DFT results

Compound	Space group	Case	Functional	Average DOS within approximately ±0.4 eV of the Fermi level [states/eV per atom]
AgSO4	P-1	neutral O interstitial, 36-atom cell	MVS	0.307
1T-PtSe2	P-3m1	neutral O interstitial, 27-atom cell	rVV10	0.265
tetragonal AuAg₂GeSe₄	I4̄, no. 82	-	DFT (PBEsol)	0.474
hexagonal Ti₄AlCN₂	P6₃/mmc, no. 194	aluminum-site lead (Pb(Al)), 25% Pb doping	DFT (PBEsol)	0.414